{"formula": "Li4Pt5", "sg": "I4/mmm", "xc": "PET-OMat-S (machine-learned potential)", "stiffness matrix element C44 [GPa]": 76.01, "Hill-averaged Poisson ratio": 0.316, "polycrystalline longitudinal elastic wave velocity vl [km/s]": 3.724, "transverse acoustic velocity vT in polycrystalline form [km/s]": 1.930, "elastic-constant Debye temperature TD [K]": 262.3}
{"formula": "AuSi4Sb2", "sg": "C2/m", "case": "+1% biaxial strain in the (001) plane", "xc": "HSE06", "average volume per atom [Å³ per atom]": 21.8}
{"formula": "AlInB2As4", "sg": "I-42m", "xc": "MACE-MPA-0 (machine-learned potential)", "average volume per atom [Å³ per atom]": 19.6}
{"formula": "Ga2MnSbO8", "sg": "Cmmm", "case": "at 15 GPa", "xc": "HSEsol", "maximum local spin moment [μ_B]": 2.510}
{"formula": "In3AuNd", "sg": "I4mm", "case": "on the lattice of NdCuIn3", "xc": "mBEEF", "magnetic moment [μB/atom]": 0.69}
{"formula": "ScPbSe3", "sg": "Cmc21", "xc": "r2SCAN+rVV10", "formation energy [eV per atom]": -1.10}
{"formula": "GaAlHgSe2Te2", "sg": "C2", "xc": "MACE-MPA-0+D3(BJ) (machine-learned potential)", "remark": "without LO-TO splitting", "highest-frequency Γ mode without LO–TO splitting [1/cm]": 328}
{"formula": "CdMg3S4", "sg": "P-43m", "xc": "PBEsol", "formation energy [eV per atom]": -1.22}
{"formula": "SnPt2GeSe2", "sg": "P21", "xc": "HSE06", "average volume per atom [Å³ per atom]": 19.5}
{"formula": "Hg8SeTe7", "sg": "Pmm2", "case": "+2.4% biaxial strain in the (001) plane", "xc": "Stillinger-Weber (force field)", "average volume per atom [Å³ per atom]": 33.5}
{"formula": "NiCo6Ti5", "sg": "Immm", "case": "at 1.5 GPa", "xc": "r2SCAN", "distance from Ni to its farthest first-shell neighbor [angstrom]": 2.647, "volume strain εV [%]": -0.731}
{"formula": "Zn5Ag", "sg": "P-62m", "xc": "r2SCAN", "average volume per atom [Å³ per atom]": 14.5}
{"formula": "Ba3Te2O9", "sg": "R-3m", "xc": "HSE06", "computed band gap [eV]": 1.57}
{"formula": "Fe2BeSi", "sg": "Fm-3m", "xc": "PET-OMat-S (machine-learned potential)", "formation energy [eV per atom]": -0.41}
{"formula": "AuAg2Bi4", "sg": "C2/m", "xc": "PET-OMAD-S (machine-learned potential)", "compression modulus [GPa]": 67}
{"formula": "Mg2Cd5STe6", "sg": "Cm", "xc": "PBEsol", "average volume per atom [Å³ per atom]": 32.1}
{"formula": "Fe2CoPd", "sg": "Cmmm", "xc": "PBEsol", "magnetic moment [μB/atom]": 1.87}
{"formula": "Ba3SrNb2O9", "sg": "P-3m1", "case": "+2.4% uniaxial strain along [11-20]", "xc": "PBEsol", "strain energy [meV per atom]": 3.860, "uniaxial stress (tension positive) [GPa]": 3.425}
{"formula": "LaYCu2Ni2", "sg": "P-3m1", "xc": "r2SCAN", "average volume per atom [Å³ per atom]": 18.7}
{"formula": "GeTeSe", "sg": "P-3m1", "xc": "r2SCAN+rVV10", "average volume per atom [Å³ per atom]": 25.7}
{"formula": "Pb2Li4S5O", "sg": "Cm", "case": "on the lattice of Li4Ge2S5O", "xc": "RS-DDH+SOC", "computed min. direct gap [eV]": 1.562}
{"formula": "Fe2PtPd", "sg": "Pmmm", "xc": "rSCAN", "magnetic moment [μB/atom]": 1.80}
{"formula": "SnAlNi", "sg": "F-43m", "case": "on the lattice of NiAlGe", "xc": "PBEsol", "compression modulus [GPa]": 226}
{"formula": "CB4Cl6O", "sg": "R3m", "case": "at 1.5 GPa", "xc": "GW (G₀W₀@HSE06)", "computed min. direct gap [eV]": 7.127}